Calculated properties

TASK gives orthorhombic Pb$_2$Cd$_2$S$_3$Se (Pmm2) a direction-averaged hole mass m$_h$ (harmonic mean) of 0.863 m_0.
DFT-PBEsol predicts that monoclinic ScAg$_3$As$_2$O$_8$ (C2/m) (+2.4% (100) biaxial strain, out-of-plane dimension fixed) (remark: doubtful) has a direction-averaged hole mass m$_h$ (harmonic mean) of 3.231 m_0.
rev-vdW-DF2 predicts that trigonal InGa$_7$Se$_7$S (P3m1) has a direction-averaged hole mass m$_h$ (harmonic mean) of 0.205 m_0.
DFT (LDA) predicts that ilmenite-type ZnGeO$_3$ (R$\bar{3}$) ([1$\bar{1}$00]–[0001] shear strain: +3%) (remark: doubtful) has a direction-averaged hole mass m$_h$ (harmonic mean) of 2.381 m_0.
SCAN+rVV10 predicts that orthorhombic Na$_2$SnCl$_4$ (Cmmm) (cell parameters taken from Na$_2$SnBr$_4$) has a direction-averaged hole mass m$_h$ (harmonic mean) of 2.326 m_0.
DFT (r2SCAN) predicts that orthorhombic LaSc$_3$O$_6$ (Imm2) (+1% (010) biaxial strain, out-of-plane dimension fixed) has a direction-averaged hole mass m$_h$ (harmonic mean) of 1.154 m_0, an energy difference ΔE with respect to the unstrained lattice of 2.951 meV/atom and a mean in-plane normal stress in the tension-positive convention of 4.127 GPa.
DFT-PBEsol gives orthorhombic BaSi2 (Pnma) (+1.5% biaxial strain in the (010) plane) a direction-averaged hole mass m$_h$ (harmonic mean) of 0.473 m_0, an energy difference ΔE with respect to the unstrained lattice of 2.344 meV/atom and a mean in-plane normal stress in the tension-positive convention of 0.873 GPa.
DFT-PBEsol predicts that orthorhombic RbTlLi$_2$Cd$_2$Te$_4$ (C222) (remark: doubtful) has a direction-averaged hole mass m$_h$ (harmonic mean) of 0.482 m_0.
MGGAC gives face-centered cubic Kr (remark: doubtful) a direction-averaged hole mass m$_h$ (harmonic mean) of 2.264 m_0.
r²SCAN+D4 gives C4F6 (R-3m) (at 4.5 GPa) (remark: doubtful) a direction-averaged hole mass m$_h$ (harmonic mean) of 5.197 m_0.
mBJ gives rhombohedral Sr$_3$As$_2$O$_8$ (R$\bar{3}$m) (cell parameters taken from Sr$_3$Nb$_2$O$_8$) (remark: doubtful) a direction-averaged hole mass m$_h$ (harmonic mean) of 3.342 m_0.
HISS gives C32H22Br2O2 (P-1) (remark: doubtful) a direction-averaged hole mass m$_h$ (harmonic mean) of 1.318 m_0.
DFT (r2SCAN) predicts that K5AuP2 (R-3m) (remark: doubtful) has a direction-averaged hole mass m$_h$ (harmonic mean) of 2.560 m_0.
vdW-DF-C09 gives tetragonal Hf$_3$ZrO$_8$ (P$\bar{4}$m2) (-3% (001) biaxial strain, out-of-plane dimension fixed) a direction-averaged hole mass m$_h$ (harmonic mean) of 1.116 m_0.
EV93 predicts that orthorhombic CClN (Imm2) has a direction-averaged hole mass m$_h$ (harmonic mean) of 1.875 m_0.
DFT (r2SCAN) predicts that cubic Rb$_2$CaPbBr$_6$ (Fm$\bar{3}$m) has a direction-averaged hole mass m$_h$ (harmonic mean) of 1.140 m_0.
HSE06+D3 predicts that hexagonal N (P6$_3$/mmc) (biaxially strained by +2% in the (0001) plane) (remark: doubtful: two programs disagree under rev-vdW-DF2) has a direction-averaged hole mass m$_h$ (harmonic mean) of 3.294 m_0.
DFT (LDA) gives XeC2O4F2 (C2/m) (remark: doubtful) a direction-averaged hole mass m$_h$ (harmonic mean) of 4.937 m_0.
HLE16 predicts that orthorhombic LaYO$_3$ (Imma) (biaxially strained by +2% in the (100) plane) (remark: doubtful) has a direction-averaged hole mass m$_h$ (harmonic mean) of 1.545 m_0.
DFT-PBEsol gives X2-Y2SiO5 (C2/c) (+1% biaxial strain in the (010) plane) (remark: doubtful) a direction-averaged hole mass m$_h$ (harmonic mean) of 1.866 m_0.
PBEsol+D3(BJ) predicts that monoclinic SrCaO$_4$ (C2/m) (remark: doubtful) has a direction-averaged hole mass m$_h$ (harmonic mean) of 1.343 m_0.
DFT (r2SCAN) gives Ag5Se2Cl (C2/m) (+1.6% biaxial strain in the (001) plane) a direction-averaged hole mass m$_h$ (harmonic mean) of 0.716 m_0, an energy difference ΔE with respect to the unstrained lattice of 2.699 meV/atom and a mean in-plane normal stress in the tension-positive convention of 1.278 GPa.
rVV10 gives C6H8FNTe2 (P41) a direction-averaged hole mass m$_h$ (harmonic mean) of 1.828 m_0.
r²SCAN+D3(BJ)-ATM predicts that tetragonal GeBr$_4$ (I$\bar{4}$2m) (1.5 GPa) has a direction-averaged hole mass m$_h$ (harmonic mean) of 1.542 m_0.
optB86b-vdW predicts that trigonal CaTiAs$_2$O$_8$ (P$\bar{3}$) (remark: doubtful) has a direction-averaged hole mass m$_h$ (harmonic mean) of 3.462 m_0.
optB88-vdW predicts that ZnZrO3 (Pnma) has a direction-averaged hole mass m$_h$ (harmonic mean) of 1.018 m_0.
rVV10 gives monoclinic C$_6$H$_6$INO (P2$_1$) (1.5 GPa) a direction-averaged hole mass m$_h$ (harmonic mean) of 1.315 m_0.
TM predicts that rhombohedral IrBO$_3$ (R$\bar{3}$c) (remark: doubtful) has a direction-averaged hole mass m$_h$ (harmonic mean) of 2.006 m_0.
WC predicts that cubic CsH (Pm$\bar{3}$m) has a direction-averaged hole mass m$_h$ (harmonic mean) of 0.407 m_0.
DFT (r2SCAN) gives double perovskite Sr$_2$YTaO$_6$ (8 GPa) (remark: doubtful) a direction-averaged hole mass m$_h$ (harmonic mean) of 3.275 m_0.
DFT-PBEsol predicts that HgZn6Se7 (R3m) has a direction-averaged hole mass m$_h$ (harmonic mean) of 0.206 m_0, a VRH shear modulus G of 25.66 GPa, an aggregate Young's modulus Y (VRH) of 67.68 GPa, a C$_{11}$ of 100.9 GPa and a C$_{12}$ of 43.42 GPa.
DFT-PBEsol predicts that tetragonal K$_6$ZnCdH$_{10}$ (I$\bar{4}$2m) (biaxially strained by +2% in the (001) plane) has a direction-averaged hole mass m$_h$ (harmonic mean) of 1.807 m_0, an energy difference ΔE with respect to the unstrained lattice of 1.010 meV/atom and a mean in-plane normal stress in the tension-positive convention of 0.537 GPa.